Computed values

A surface Zn atom (bonded to 3 O, and to O of the adsorbate; 1.6 Å below the adsorbate-free surface's top heavy atom) beside adsorbed atomic O on bare a-InGaZnO<sub>4</sub> surface (coverage 0.86 per nm²) was studied in PBEsol ΔSCF on r2SCAN+rVV10 geometries (remark: its lab check passed, but had no case like this; one small patch, and a learned potential made the glass; a bond of the surface opens), where its Zn 2p3/2 binding energy shift relative to the substrate peak equals 0.78 eV.

Within PBEsol ΔSCF on r2SCAN+rVV10 geometries, a surface Zn atom (bonded to 5 O; 1.2 Å below the adsorbate-free surface's top heavy atom; one of 2 alike) beside reacted EtSH (split into C2H5S (on Zn) and H (on O)) on (0001) face of wurtzite-structure ZnO after hydroxylation, carrying 5.6 OH bridges per nm² (coverage 0.92 per nm²) (remark: its lab check passed, but had no case like this; the slab has an unscreened polarization field; the slab's own field lowers the top's lines by roughly 0.2 eV against the substrate's; other products may be lower) is found to have a Zn 2p3/2 binding energy shift relative to the substrate peak of 0.12 eV.